Simulation summary

| compound | space group | system | method | remark | result |
|---|---|---|---|---|---|
| Be₂CuInS₄(111) surface | I4̄2m | - | DFT-r2SCAN | may be polar | surface formation energy 0.73 J/m2 |
| Ca₄N₄Ti | P1̄ | - | DFT-HSE06 | - | lowest E_f (antisite pair) 2.44 eV |
| Au₂BaF₈ | I4̄ | - | DFT-r2SCAN | - | incompressibility 23 GPa |
| β1-NiZn | P4/mmm | (101) surface | DFT-r2SCAN | on (101), next to Ni | energy of dissociatively adsorbed H₂S with adjacent fragments, using the r²SCAN functional -1.53 eV |